Calculated properties

α-cristobalite SiO2(101) surface with 4.9 single silanol groups/nm², reaction O-H* + Ge2H6 → O-GeH3* + GeH4 (first ligand exchange; GeH3 = germyl), simulation box cross-sectional area: 1.63 nm2 by transition-state theory on HSE06-D3(BJ)//r2SCAN+rVV10 with a CCSD(T) cluster correction (remark: r2SCAN+rVV10 missed its lab check on barriers) → log10 of the gas-surface reaction rate per available site (s⁻¹) at a reactant partial pressure of 1 Torr and 100 °C -22.5, log10 of the gas-surface reaction rate per available site (s⁻¹) at a reactant partial pressure of 1 Torr and 200 °C -17.6, log10 of the gas-surface reaction rate per available site (s⁻¹) at a reactant partial pressure of 1 Torr and 300 °C -14.3, log10 of the gas-surface reaction rate per available site (s⁻¹) at a reactant partial pressure of 1 Torr and 400 °C -12.0, base-10 logarithm of the forward reaction rate constant (s⁻¹) from the adsorbed complex at 100 °C -16.7, base-10 logarithm of the forward reaction rate constant (s⁻¹) from the adsorbed complex at 200 °C -10.8